Computed values

ZnGa in R-3m; r²SCAN; volume: 16.1 Å³ per atom
ZrTiPd2Cu2Al2 in P-4m2; r²SCAN; density: 7.361 g/cm³; mean distance to the nearest neighbour: 2.660 Å; lattice constant a: 4.369 Å; lattice constant c: 6.298 Å; mean distance from the Zr site to its 14 nearest neighbours: 2.908 Å
TiMoCu in P4/nmm; SCAN; calculated band gap: 0.00 eV
CdSnZn2Te4 in I-4; HSE; calculated band gap: 0.91 eV
Cd4HgS4Te in Imm2, +2% biaxial strain parallel to (001); HSE; lowest optical phonon at the zone centre (negative if imaginary): 31.26 cm⁻¹
ZrPtGe in P63mc; PET-OMat-S (machine-learned potential) (remark: without LO-TO splitting); top optical phonon: 212 cm⁻¹
WSSe in R3m, +1.5% biaxial strain parallel to (0001); BEEF-vdW; energy relative to the unstrained cell: 6.356 meV/atom; mean in-plane stress, positive in tension: 3.248 GPa
BaZn2Sn3 in P6/mmm; HISS+SOC (remark: doubtful: the k-mesh, or the interpolation on it, may be too coarse); density of states within about 0.2 eV of the Fermi level: 0.370 states/eV per atom
K2MgTiTe4 in I-42m; PET-OMAD-S (machine-learned potential); bulk modulus: 20 GPa
HgZn3O4 in P-4m2; HSE; energy of formation: -1.16 eV per atom
Nb6Ga2C in P4/mmm; HSE; volume: 16.0 Å³ per atom
K2CuCl in Cmcm; HSE; calculated band gap: 0.00 eV
PbGe3C2 in P3m1, pressure: 5 GPa; HSE (remark: doubtful); density of states within about 0.2 eV of the Fermi level: 0.118 states/eV per atom
CdHgTe2 in I-42d; r²SCAN; lowest optical phonon at the zone centre (negative if imaginary): 21.45 cm⁻¹; lattice thermal conductivity along the c axis at 300 K: 1.108 W/(m K)
V5Ag in Cmmm; r2SCAN+rVV10; calculated band gap: 0.00 eV
BaMgTiSe4 in P4/nbm; SevenNet-0 (machine-learned potential); energy of formation: -1.45 eV per atom